orthorhombic Ba2Se3 (space group Cmc2_1), calcium at the barium position, 1 in 12 by r2SCANh => calculated width of the largest electronic gap close to E_F 2.180 eV, calculated HOMO-LUMO energy gap ΔE_HL 2.180 eV